Calculated properties

crystal; symmetry; system; theory; remark; result
an adlayer of CH3 on Mo(321); -; 1.11 nm² cell; rev-vdW-DF2; -; "work function (0.9 per nm²) 4.29 eV; mean Bader charge per adsorbate (0.9 per nm²) -0.46 e; work function (3.6 per nm²) 3.91 eV; mean Bader charge per adsorbate (3.6 per nm²) -0.51 e; work function (5.4 per nm²) 3.72 eV; mean Bader charge per adsorbate (5.4 per nm²) -0.50 e"
pseudomorphic Os on monolayer h-BN; -; 2 monolayers; r²SCAN+rVV10; -; "work function 5.30 eV; shortest distance from the first layer to substrate N 3.41 Å; Bader charge per atom of the first layer 0.00 e; magnitude of the top layer's Hirshfeld spin moment per atom 0.00 μB; top layer's d-band centre relative to the Fermi level -2.37 eV"
Nb; Im-3m; free-standing 2.99 nm thick (100) film, 18 atomic layers; PBEsol on rescaled r²SCAN geometries; this method missed its lab check on elements' work functions; work function 3.64 eV
bare TiN(100); -; inhibitor layer of pyridine (bound by pyridine → C5H4N* + ½ H2), 1.78 nm² cell, 0.6 molecules per nm²; r²SCAN+rVV10; its electronic state is in doubt; work function 2.77 eV
adlayer of tmm on Al-terminated RuAl(100); -; 1.07 nm² cell, tmm: trimethylenemethane; rev-vdW-DF2; a forced packing, past saturation; "work function (4.7 per nm²) 5.01 eV; mean Bader charge per adsorbate (4.7 per nm²) -1.34 e; work function (5.6 per nm²) 4.77 eV; mean Bader charge per adsorbate (5.6 per nm²) -1.21 e"
an adlayer of atomic Si on Ru(10-11); -; 0.93 nm² cell; rev-vdW-DF2; -; "work function (1.1 per nm²) 5.16 eV; mean Bader charge per adsorbate (1.1 per nm²) 0.39 e; work function (4.3 per nm²) 5.05 eV; mean Bader charge per adsorbate (4.3 per nm²) 0.38 e; work function (7.6 per nm²) 4.98 eV; mean Bader charge per adsorbate (7.6 per nm²) 0.35 e"
an adlayer of Al(CH3) on Al-terminated Al3Ta(110); -; 1.4 nm² cell; rev-vdW-DF2; -; "work function (9.3 per nm²) 4.43 eV; mean Bader charge per adsorbate (9.3 per nm²) 0.03 e; work function (10.0 per nm²) 4.12 eV; mean Bader charge per adsorbate (10.0 per nm²) 0.00 e; work function (11.5 per nm²) 4.12 eV; mean Bader charge per adsorbate (11.5 per nm²) -0.03 e"
S adsorbed on clean Al(111), coverage 1.2 nm⁻²; -; surface area of 0.83 nm² per cell; r²SCAN+rVV10; this method missed its lab check on level shifts; "work function 4.32 eV; change in work function from the unmodified surface 0.13 eV"
homoepitaxial Ni adatom layer on Ni(111); -; in-plane cell area 0.85 nm²; rev-vdW-DF2; lies above a mixture of thinner and denser layers in rev-vdW-DF2; "work function (4.7 per nm²) 4.71 eV; mean Bader charge per adsorbate (4.7 per nm²) 0.03 e; work function (7.1 per nm²) 4.65 eV; mean Bader charge per adsorbate (7.1 per nm²) 0.01 e; work function (9.4 per nm²) 4.89 eV; mean Bader charge per adsorbate (9.4 per nm²) 0.00 e"
pseudomorphic Au/Mg(0001); -; coverage of 1 monolayer; r²SCAN+rVV10; -; "work function 4.55 eV; shortest distance from the first layer to substrate Mg 2.67 Å; magnitude of the top layer's Hirshfeld spin moment per atom 0.00 μB; top layer's d-band centre relative to the Fermi level -4.06 eV"
bromine adatom layer on the silicon-terminated Mo3Si(110) surface; -; in-plane cell area 1.35 nm²; rev-vdW-DF2; "the surface itself rearranges; at best metastable in rev-vdW-DF2"; "work function (11.1 per nm²) 5.25 eV; mean Bader charge per adsorbate (11.1 per nm²) -0.47 e"
adsorbate layer of CH3 on NbSi2(10-12) with Si termination; -; in-plane cell area 1.53 nm²; rev-vdW-DF2; -; "work function (0.7 per nm²) 4.68 eV; mean Bader charge per adsorbate (0.7 per nm²) -0.66 e; work function (2.6 per nm²) 3.98 eV; mean Bader charge per adsorbate (2.6 per nm²) -0.69 e; work function (3.9 per nm²) 3.79 eV; mean Bader charge per adsorbate (3.9 per nm²) -0.69 e"
NiAl; No. 221; free-standing 0.61 nm thick (110) film, 3 atomic planes, ordered array of 8.6 Cl adatoms per nm² on the upper surface; PBEsol on rescaled r²SCAN geometries; this method missed its lab check on elements' work functions; work function (mean of the top and bottom faces) 4.67 eV
adlayer of atomic N on Si-terminated MnP-type RhSi(011) (axes b < a < c); -; in-plane cell area 1.58 nm²; rev-vdW-DF2; "the surface itself rearranges; at best metastable in rev-vdW-DF2; lies above a mixture of thinner and denser layers in rev-vdW-DF2; the program warned about an electronic state"; "work function (13.3 per nm²) 5.80 eV; mean Bader charge per adsorbate (13.3 per nm²) -1.64 e"
Rh; No. 225; free-standing 0.38 nm thick (100) film, 2 monolayers; r²SCAN; "this method missed its lab check on elements' work functions; magnetic here, unlike the bulk, perhaps spuriously"; work function 4.93 eV
TiSi2; No. 70; free-standing 0.56 nm diameter [001] nanowire, a shortest and c longest, Ti5Si10 per period, 15 atoms in total; RPBE on rescaled r²SCAN geometries; "this method missed its lab check on elements' work functions; partly reconstructed from the ideal cut; counted from a Fermi level inside its gap"; work function 4.11 eV
an adlayer of CHC on W(110); -; 1.14 nm² cell; rev-vdW-DF2; -; "work function (3.5 per nm²) 4.50 eV; mean Bader charge per adsorbate (3.5 per nm²) -1.45 e; work function (4.4 per nm²) 4.49 eV; mean Bader charge per adsorbate (4.4 per nm²) -1.41 e; work function (5.3 per nm²) 4.39 eV; mean Bader charge per adsorbate (5.3 per nm²) -1.38 e"
pristine Cu(111); -; full inhibitor layer of trichloro(propyl)silane (bound by Si(nPr)Cl3 → SiC3H7Cl2* + Cl*), A = 1.48 nm², θ = 2.0 molecules nm⁻²; r²SCAN+rVV10; -; work function 4.52 eV
CoSi2; No. 225; free-standing 1.23 nm thick (111) film, 12 atomic planes, both surfaces ending in Si 0.77 Å above the adjacent Co plane as cut, ordered O overlayer adsorbed on the upper surface at a coverage of 8.2 atoms nm⁻²; r²SCAN; this method missed its lab check on elements' work functions; work function (mean of the top and bottom faces) 6.16 eV
Ta; No. 229; free-standing 3.98 nm thick (110) film, 17 monolayers; r²SCAN; this method missed its lab check on elements' work functions; work function 4.84 eV
adlayer of MoCp on Mo/Si-terminated tetragonal MoSi2(110); -; in-plane cell area 1.25 nm²; rev-vdW-DF2; lies above a mixture of thinner and denser layers in rev-vdW-DF2; "work function (1.6 per nm²) 3.78 eV; mean Bader charge per adsorbate (1.6 per nm²) -0.06 e"
pseudomorphic cobalt on TiN(111) with a complete oxygen monolayer in the next nitrogen sites; -; 3-monolayer film; r²SCAN+rVV10; an idealized termination; "work function 4.00 eV; shortest distance from the first layer to substrate O 1.96 Å; Bader charge per atom of the first layer 0.30 e; magnitude of the top layer's Hirshfeld spin moment per atom 2.14 μB; top layer's d-band centre relative to the Fermi level -1.92 eV"
Al3Sc; No. 221; free-standing 0.8 nm diameter [100] nanowire, 12 atoms per unit cell, composition Al9Sc3; RPBE on rescaled r²SCAN geometries; this method missed its lab check on elements' work functions; work function 3.70 eV
pseudomorphic Ti on Ag(100); -; 2 monolayers; r²SCAN+rVV10; -; "work function 4.08 eV; shortest distance from the first layer to substrate Ag 2.93 Å; magnitude of the top layer's Hirshfeld spin moment per atom 0.89 μB; top layer's d-band centre relative to the Fermi level 1.15 eV"